Simulation summary

optPBE-vdW run on InHgBi2As2 (space group Pm) finished: volume per atom = 29.5 Å³ per atom
r2SCAN meta-GGA run on C3 In2 N6 (space group C2/m), ε = +3% along [100], all other strain components zero finished: E_strained − E_unstrained = 3.916 meV/atom, applied uniaxial stress (σ > 0 for tension) = 3.383 GPa